{"formula": "the reaction CH3C(CH)(CH3)NH2* → CH3C(C)(CH3)NH2* + H* on Ru(0001)", "xc": "RPBE//rev-vdW-DF2", "remark": "not checked against measurements", "ΔE of reaction with adsorbates at infinite separation [eV]": -0.52}
{"formula": "AlN(0001) with a mixed 3:1 NH2:NH3 termination, one group on every top Al atom", "case": "reaction N-H* + RuCp2 → N-Ru(C5H5)* + CpH (RuCp2 = bis(cyclopentadienyl)ruthenium), 1.00 nm² cell", "xc": "r²SCAN+rVV10", "remark": "not checked against measurements; the polar slab has an unscreened field", "reaction energy from the separated reactants to the separated products [eV]": 1.18}
{"formula": "amorphous SiO2 with 4.1 OH per nm²", "case": "reaction O-H* + Hf(MeCp)2Me(OMe) → O-Hf(MeCp)2(OMe)* + CH4 (Hf(MeCp)2Me(OMe) = methoxo(methyl)bis(methylcyclopentadienyl)hafnium) at a full inhibitor layer of trimethoxy(propyl)silane (bound by Si(nPr)(OMe)3 + H* → SiC5H13O2* + CH4O; 2.8 per nm²), less one molecule per cell,, 1.45 nm² cell", "xc": "HSE06-D3(BJ)//r²SCAN+rVV10", "remark": "not checked against measurements; a spectator ligand has slipped on or left its metal; one patch of a glass that a learned potential made; the slab has a lower form", "energy of the adsorbed products relative to the separated reactants [eV]": -1.40}
{"formula": "dissociation of adsorbed CHC into adsorbed C2 and an adsorbed H atom on Si-terminated PtSi(011) (axes b < a < c)", "xc": "optB88-vdW//rev-vdW-DF2", "remark": "not checked against measurements", "ΔE of reaction with adsorbates at infinite separation [eV]": 0.93}
{"formula": "OSG (SiCOH) with two methyl groups per three Si atoms (modeled as Si27C18O45H54)", "case": "reaction Si-CH3 + H2 → Si-H + CH4 of one molecule with one Si-CH3 bond, lowest found in a search over such bonds", "xc": "r²SCAN+rVV10", "remark": "this method missed its lab check on reaction energies; the glass is a bond-switching model", "ΔE_rxn (vs. free molecule + empty glass, by-product removed to the gas phase, negative = favourable) [eV]": -0.15}
{"formula": "otherwise clean Si0.75Ge0.25(001)-2×1", "case": "reaction H* + H* → H2(g) (recombinative desorption) at neighbouring atoms of two dimers in one row (Si-H and Si-H), 2.41 nm² cell", "xc": "HSE06-D3(BJ)//r²SCAN+rVV10", "remark": "not checked against measurements; one random arrangement of the alloy", "energy of reaction to the separated products [eV]": 1.71, "reaction energy to the adsorbed products, before desorption [eV]": 1.61, "E_des (product) [eV]": 0.10}
{"formula": "P2O5-SiO2 glass with an atomic ratio Si:P of 8:1 (model composition Si32P4O74)", "case": "reaction Si-O + HF → Si-F + H-O of one molecule with one Si-O bond, mean over 3 typical bonds", "xc": "rev-vdW-DF2 on r²SCAN+rVV10 geometries", "remark": "the same calculation in r2SCAN+rVV10 missed its lab check on reaction energies; the glass is a bond-switching model", "reaction energy relative to the gas-phase molecule and the pristine glass (negative = exothermic) [eV]": 0.04}
{"formula": "adsorbate-free Ge(001)-(2×1)", "case": "reaction Sn (adatom) + Ge (top layer) → Sn (top layer) + Ge (adatom) (an adatom's exchange into the top layer), 2.56 nm² cell", "xc": "rev-vdW-DF2//r²SCAN+rVV10", "remark": "not checked against measurements", "ΔrE [eV]": 0.26, "ΔE to the best-site product found [eV]": 0.12}
{"formula": "Si0.5Ge0.5(100)-(2×1), with one F on each dimer atom", "case": "etch step (*Ge)SiF3 + *Ge-F → *Ge + *Ge + SiF4(g) (SiF4 leaving, with a neighbour's F; once the site has reacted with 2 F2), at a site where one Si atom starts bonded to F at 1.56, F at 1.59, F at 1.59, Ge at 2.36 Å, 1.22 nm² cell", "xc": "RPBE//r²SCAN+rVV10", "remark": "r2SCAN+rVV10 missed its lab check on desorption; one random arrangement of the alloy", "E_rxn to the isolated products [eV]": -1.62, "reaction energy of the product desorption step [eV]": -0.27}
{"formula": "reaction SiCH3* → CH3* + Si* on Si-terminated TiSi(210) (axes b < c < a)", "xc": "rev-vdW-DF2", "remark": "not checked against measurements", "ΔE of reaction with adsorbates at infinite separation [eV]": 0.26}
{"formula": "reaction NH* + O* → OH* + N* on Sc/Si-terminated ScSi(010) (axes c < a < b)", "xc": "r²SCAN+rVV10//rev-vdW-DF2", "remark": "not checked against measurements; the program warned about an electronic state", "ΔE of reaction with adsorbates at infinite separation [eV]": 0.18}
{"formula": "CHC(CF3)O* → CC(CF3)O* + H* on Rh(211)", "xc": "r²SCAN+rVV10//rev-vdW-DF2", "remark": "not checked against measurements; the slab's lower magnetic state isn't used", "ΔE of reaction with adsorbates at infinite separation [eV]": -0.77}
{"formula": "CH2CHCHCHO* + O* -> CH2CHCHCO* + OH* on Ir (211)", "xc": "rev-vdW-DF2", "remark": "not checked against measurements", "ΔE of reaction with adsorbates at infinite separation [eV]": 0.31}
{"formula": "a-Al2O3 with a surface OH coverage of 7.2 per nm²", "case": "reaction O-H* + SiMe3(NEt2) → O-SiMe3* + HNEt2 (SiMe3(NEt2) = (diethylamino)trimethylsilane), 1.11 nm² cell", "xc": "rev-vdW-DF2//r²SCAN+rVV10", "remark": "not checked against measurements; one patch of a glass that a learned potential made; the slab has a lower form", "energy of the adsorbed products relative to the separated reactants [eV]": -1.35, "reaction energy from the separated reactants to the separated products [eV]": -1.00, "byproduct desorption energy, E_des [eV]": 0.35}
{"formula": "reaction Al(CH3CH(CH2)CH3)3Cl* + TiCl3* → Al(CH3CH(CH2)CH3)2Cl* + Ti(CH3CH(CH2)CH3)Cl3* on Al-terminated γ-TiAl(110)", "xc": "optB88-vdW//rev-vdW-DF2", "remark": "this method puts whole depositions too far uphill", "ΔE of reaction with adsorbates at infinite separation [eV]": -0.48}
{"formula": "reaction Ni(CH2CCH2)* → Ni* + CH2CCH2* on Ni-terminated δ-Ni2Si(100) (axes b < a < c)", "xc": "optB88-vdW//rev-vdW-DF2", "remark": "this method puts whole depositions too far uphill", "ΔE of reaction with adsorbates at infinite separation [eV]": 0.02}
{"formula": "reaction Mo(PhEt)2* + O* → Mo(cyclo[C(CHCH3)CHCHCHCHCH])(PhEt)* + OH* on Mo(111)", "case": "PhEt: ethylbenzene", "xc": "RPBE//rev-vdW-DF2", "remark": "this method puts whole depositions too far uphill", "ΔE of reaction with adsorbates at infinite separation [eV]": -2.49}
{"formula": "conversion of adsorbed Ti(NH3)Cl to adsorbed Ti(HCl)(NH2) on the N/Ti-terminated TiN(100) surface", "xc": "optB88-vdW//rev-vdW-DF2", "remark": "this method puts whole depositions too far uphill", "ΔE of reaction with adsorbates at infinite separation [eV]": 1.61}
{"formula": "amorphous SiOₓ with x = 1.75 (modelled as Si40O70)", "case": "reaction Si-O + NH3 → Si-NH2 + H-O of one molecule with one Si-O bond, at one 1.61 Å bond picked as typical, with the attacked Si bonded to 4 O, and the leaving O to 2 Si at an angle of 142° to the bond", "xc": "rev-vdW-DF2 on r²SCAN+rVV10 geometries", "remark": "the same calculation in r2SCAN+rVV10 missed its lab check on reaction energies; the glass is a bond-switching model", "reaction energy relative to the gas-phase molecule and the pristine glass (negative = exothermic) [eV]": 1.23}
{"formula": "W (110), bare", "case": "reaction MoCl5 → MoCl5* (between the inhibitors) at a full inhibitor layer of ethanol (bound by EtOH → C2H5O* + ½ H2; 6.7 per nm²), 1.48 nm² cell", "xc": "optB88-vdW//r²SCAN+rVV10", "remark": "not checked against measurements; the inhibitors move aside, over an unknown barrier", "energy of the adsorbed products relative to the separated reactants [eV]": -1.19}
{"formula": "the reaction Ru(C6H6)(chd)* → Ru(cyclo[CCHCHCHCHCH])(chd)* + H* on Ru/Si-terminated CsCl-type RuSi(110)", "case": "chd: 1,3-cyclohexadiene", "xc": "rev-vdW-DF2", "remark": "this method puts whole depositions too far uphill", "ΔE of reaction with adsorbates at infinite separation [eV]": -1.32}
{"formula": "pristine C54-TiSi2(001)", "case": "reaction [C4H7O]* + Hf(NMe2)4 → NMe2* + [C4H7O]Hf(NMe2)3* (Hf(NMe2)4 = tetrakis(dimethylamido)hafnium) at a full inhibitor layer of butanal (bound by butanal → C4H7O* + H*; 3.8 per nm²), less one molecule per cell,, 1.57 nm² cell", "xc": "optB88-vdW//r²SCAN+rVV10", "remark": "not checked against measurements; the slab has a lower form", "energy of the adsorbed products relative to the separated reactants [eV]": -0.51}
{"formula": "a-HfO2 with a surface OH coverage of 6.7 per nm²", "case": "reaction O-H* + Hf(MeCp)2Me(OMe) → O-Hf(MeCp)2Me* + MeOH (Hf(MeCp)2Me(OMe) = methoxo(methyl)bis(methylcyclopentadienyl)hafnium) at a full inhibitor layer of aniline (bound by aniline + OH* → C6H6N* + H2O; 4.2 per nm²), less one molecule per cell,, 1.19 nm² cell", "xc": "optB88-vdW//r²SCAN+rVV10", "remark": "not checked against measurements; a surface atom is drawn up, over an unknown barrier; one patch of a glass that a learned potential made", "energy of the adsorbed products relative to the separated reactants [eV]": 0.35, "reaction energy from the separated reactants to the separated products [eV]": 0.82}
{"formula": "H-terminated Si(100)-(2×1) (one H per dimer atom)", "case": "etch step F2(g) → F (on a further Si and a further Si) + F (on a further Si), with the surface's Si-Si and Si-Si parted (the first reaction of F2 near the Si-O back bond of (*O)(*Si)(*SiH)SiH; O inserted in one of its back bonds), 1.18 nm² cell", "xc": "RPBE//r²SCAN+rVV10", "remark": "not checked against measurements", "energy of the product state with respect to the non-interacting reactants [eV]": -4.51}